Calculated properties

| Crystal | Symmetry | Functional | Exfoliation energy [meV/Å^2] | E_exfol/atom [meV/atom] | N(EF) of the monolayer [per eV per atom] | Single-layer work function Φ [eV] | out-of-plane distance between a layer's outermost nuclei [Å] |
|---|---|---|---|---|---|---|---|
| VTe3 | Cmcm | r2SCAN+rVV10 | 26.4 | 99 | 0.34 | 4.98 | 4.30 |